Q: What does r²SCAN give for Ba₃Nb₂O₈ (R3̄m)?
A: The ΔEf is -2.73 eV atom⁻¹.

Q: What does r²SCAN give for Tl₂Zr(BO₃)₂ (R3̄m)?
A: The ΔEf is -2.45 eV atom⁻¹.

Q: What does r2SCAN+rVV10 give for V₅BeB₃P₃ (P3m1)?
A: The magnetic moment per atom is 0.00 μ_B/atom.

Task: estimate the r²SCAN result for KCO₂(NO₃) (P1).
Answer: magnetic moment per atom 0.00 μ_B/atom

Task: estimate the DD-r2SCANH with spin-orbit coupling result for LiNbMoO₆ (R3).
Answer: bandgap difference (lowest direct − fundamental, DD-r2SCANH) 0.05 eV

Task: estimate the GGA-PBEsol result for RhPb₂ (I4/mcm).
Answer: ωln 8.9 meV, clean-limit London penetration depth 54 nm, clean-limit coherence length 635 nm and twice the first moment of the Eliashberg function α²F(ω) 55 meV²

Task: estimate the HSE06 result for KAg₃O₂ (Fd3̄m).
Answer: calculated direct band gap 1.28 eV

Task: estimate the r2SCAN+U+rVV10 result for cubic rubidium manganese trichloride.
Answer: average electron effective mass 0.92 m_e

Q: What does r2SCAN+rVV10 give for LuGe₂Si (Cmcm)?
A: The mean atomic volume is 18.8 Å3/atom.

Task: estimate the r2SCAN+D4 result for AlWO₄ (C2/m).
Answer: calculated EP at the smallest direct gap 0.00 eV

Task: estimate the r²SCAN result for Ca3Cu2Al7 (R-3m).
Answer: ΔEf -0.36 eV atom⁻¹

Task: estimate the GGA-PBEsol result for MgAl₂Si₂ (P3̄m1).
Answer: clean-limit coherence length 2505 nm, twice the first moment of the Eliashberg function α²F(ω) 219 meV², clean-limit London penetration depth 79 nm and ωln 15.7 meV